Computed values

DFT-r2SCAN predicts that an O atom (bonded to 1 In, 1 Ga and 2 Zn; 3.03 Å from the defect) at an O vacancy (charge 0; the missing O was bonded to 2 In and 1 Ga; nearest metals In at 1.5 Å, Ga at 1.7 Å, In at 2.5 Å, Zn at 3.2 Å and In at 3.5 Å) in amorphous InGaZnO4 with a low mass density of 5.53 g cm⁻³ (remark: such values missed their lab check; a learned potential made the glass) has a ¹⁷O C_Q of 3.00 MHz and an EFG asymmetry parameter η of 0.65.